First-principles data

formula; functional; average Bader volume per Ti atom [Å3]; average Bader volume per In atom [Å3]; average Bader volume per C atom [Å3]
Ti3InC2 MAX phase; r²SCAN; 9.3; 25.7; 13.3